Q: What does rev-vdW-DF2 give for N overlayer of adatoms on Al-terminated NiAl(100) (slab area 1.0 × 10⁻¹⁴ cm² per cell) (remark: not checked against measurements)?
A: The average formation energy per adsorbate at a coverage of 1.0 nm⁻², relative to gas-phase N$_2$ is -1.51 eV and the average formation energy per adsorbate at a coverage of 4.0 nm⁻², relative to gas-phase N$_2$ is -1.57 eV.

Task: estimate the transition-state theory on rev-vdW-DF2//r2SCAN+rVV10 result for the reaction HfCp(NMe2)3 → Hf(C5H5)(NMe2)2* + NMe2* (HfCp(NMe2)3 = (cyclopentadienyl)tris(dimethylamido)hafnium) at a full inhibitor layer of acetylacetone (enol) (bound by Hacac → C5H7O2* + ½ H2; 2.5 per nm²), less one molecule per cell, on pristine Ru(0001) (A = 1.57 nm², P = 10 Pa) (remark: not checked against measurements; from a constrained structure, not a true saddle; with estimated vibrations).
Answer: lg(k/s⁻¹) for the reaction starting from the adsorbed state, 250 °C -6.4

Task: estimate the ωB97M-V/SMD//B3LYP-D4 result for Si–H oxidation in SiH(SiH$_3$)$_2$–H (Si cluster model) by Cl$_2$(aq) (one-step oxidation pathway at c$_{etchant}$ = 1 M, model with 3 additional explicit H₂O) (remark: this method missed its lab check).
Answer: maximum Gibbs energy rise from the reactants or any minimum to a later transition state at 25 °C 52.8 kJ mol⁻¹, log10(k$_{Eyring}$/s⁻¹) per bond at 25 °C with 1 mol/L etchant 3.5 and dilute-limit log k at 25 °C (k = second-order Eyring rate constant per bond in M⁻¹ s⁻¹) 3.5

Task: estimate the rev-vdW-DF2//r2SCAN+rVV10 result for Mo(NtBu)2(NMe2)2 adsorbed on amorphous SiO2 with 4.1 OH per nm² (non-dissociative adsorption, θ = 0.34 nm⁻²) (remark: the same calculation in r2SCAN+rVV10 missed its lab check; one small patch, and a learned potential made the glass; the surface is metastable, as it has a lower form; at best metastable, as a reacted form is lower in r2SCAN+rVV10).
Answer: ΔE$_{ads}$ (negative means binding) -1.21 eV

Q: What does rev-vdW-DF2 give for acac adsorbed on Ir(111) (acac: acetylacetonate)?
A: The net atoms-in-molecules (AIM) charge of the adsorbate is -0.57 e, the work-function difference between the surface with and without the adsorbate, one adsorbate per 1.03 nm² is -1.13 eV and the largest harmonic frequency of the adsorbed species is 3060 1/cm.

Task: estimate the RPBE on rescaled r2SCAN geometries result for an isolated 0.64 nm thick (001) slab of titanium disilicide in #70 (short axis a, long axis c, 3 layers of atoms, ordered H adsorption on the top surface only, areal density 5.1 at./nm², temperature 300 K, transport direction [100]) (remark: not checked against measurements).
Answer: ballistic-limit G/W (chemical potential shift Δμ = -0.2 eV) 3.74 G₀/nm, ballistic-limit G/W (chemical potential shift Δμ = -0.1 eV) 3.37 G₀/nm, ballistic-limit G/W (chemical potential shift Δμ = +0.1 eV) 4.25 G₀/nm and ballistic-limit G/W (chemical potential shift Δμ = +0.2 eV) 5.51 G₀/nm

Q: What does optB88-vdW//rev-vdW-DF2 give for the reaction CH3CH2CH* → CH3CH2C* + H* on Ni(111) (remark: the same calculation in rev-vdW-DF2 missed its lab check; the saddle is mainly another motion than the bond's breaking)?
A: The activation energy from the adsorbed reactant is 0.18 eV.

Q: What does HSE06 on r2SCAN+rVV10 geometries give for a 3-layer stack of MoS2 in AbA CaC AbA stacking (sites lettered from the bottom, anions in capitals) (remark: not checked against measurements)?
A: The calculated bandgap is 1.6 eV.